First-principles data

[PET-OMat-S+D3(BJ) (machine-learned potential)] Ba₇Sr₄Ca (space group P3̄m1), Y_Sr (site 1 of 2), 1 out of 16: substitution energy E_sub = 0.8 eV
[r²SCAN+SOC] ZrWN (space group P4/nmm), F_N, 1 out of 8: density of states N(E) averaged over approximately E_F ± 0.4 eV = 0.816 states/eV per atom
[rVV10] Hf₂PSe₂ (space group R3̄m): elastic modulus C33 = 62.20 GPa, elastic modulus C44 = 16.58 GPa, Hill-averaged Poisson ratio = 0.251
[LAK] Rh₂PdAl₃ (space group P4/mmm), Ni_Pd, 1 out of 4: density of states N(E) averaged over approximately E_F ± 0.4 eV = 0.349 states/eV per atom